Simulation summary

PET-MAD-S 1.6 (machine-learned potential) predicts that Ru₂W (space group Fd3̄m, No. 227) has a frequency of the lowest Γ-point optical mode (negative values denote imaginary frequencies) of -130.2 cm^-1. GGA-PBEsol gives ordered Ga₀.₅Al₀.₅As₀.₂₅Sb₀.₇₅ (space group R3m, No. 160) (-2.25% [0001] uniaxial strain) a frequency of the lowest Γ-point optical mode (negative values denote imaginary frequencies) of 35.56 cm^-1. SevenNet-l3i5 (machine-learned potential) gives Ta₄C₅ (space group I4/m, No. 87) a frequency of the lowest Γ-point optical mode (negative values denote imaginary frequencies) of 108.5 cm^-1. GGA-PBEsol gives TaPbSe2 (space group P-6m2) (-3% uniaxial strain along [11-20]) a frequency of the lowest Γ-point optical mode (negative values denote imaginary frequencies) of 20.21 cm^-1. PET-OMAD-S (machine-learned potential) gives Sc8AlInN10 (space group R-3m) a frequency of the lowest Γ-point optical mode (negative values denote imaginary frequencies) of 59.71 cm^-1. SevenNet-l3i5 (machine-learned potential) predicts that SnSiO4 (space group C2) (on the lattice of GeSiO4) has a frequency of the lowest Γ-point optical mode (negative values denote imaginary frequencies) of 36.22 cm^-1. PET-MAD-S 1.6 (machine-learned potential) predicts that Ti2CN (space group P4/mmm) (+1.6% uniaxial strain along [100], other dimensions held) has a frequency of the lowest Γ-point optical mode (negative values denote imaginary frequencies) of 247.5 cm^-1. MACE-MPA-0 (machine-learned potential) gives Hf3TiS8 (space group Pmm2) a frequency of the lowest Γ-point optical mode (negative values denote imaginary frequencies) of 35.68 cm^-1. PET-OMat-S (machine-learned potential) predicts that cubic WO₃ (+2% biaxial strain parallel to (001)) has a frequency of the lowest Γ-point optical mode (negative values denote imaginary frequencies) of -146.0 cm^-1. PET-MAD-S 1.6 (machine-learned potential) predicts that WTi (space group Cmmm, No. 65) (+3% [010] uniaxial strain) has a frequency of the lowest Γ-point optical mode (negative values denote imaginary frequencies) of 151.7 cm^-1. PET-OMAD-S (machine-learned potential) predicts that SnHfO₄ (space group Cmmm, No. 65) (+2.4% axial strain along [100] at fixed cross-section) has a frequency of the lowest Γ-point optical mode (negative values denote imaginary frequencies) of 74.56 cm^-1. GGA-PBEsol gives Al₂Zn (space group I4/mmm, No. 139) (under 4 GPa) a frequency of the lowest Γ-point optical mode (negative values denote imaginary frequencies) of 121.5 cm^-1. SevenNet-0 (machine-learned potential) predicts that In₂AgNi₃ (space group I4mm, No. 107) has a frequency of the lowest Γ-point optical mode (negative values denote imaginary frequencies) of 57.48 cm^-1. r2SCAN meta-GGA gives Na3CuI4 (space group P-43m) a frequency of the lowest Γ-point optical mode (negative values denote imaginary frequencies) of 26.01 cm^-1 and a mean high-frequency relative permittivity of 3.023. GGA-PBEsol predicts that rutile TiO₂ (space group P4₂/mnm, No. 136) (+2% [001] uniaxial strain) (remark: doubtful) has a frequency of the lowest Γ-point optical mode (negative values denote imaginary frequencies) of -73.38 cm^-1. GGA-PBEsol predicts that AlAg (space group P6̄m2, No. 187) has a frequency of the lowest Γ-point optical mode (negative values denote imaginary frequencies) of 133.0 cm^-1.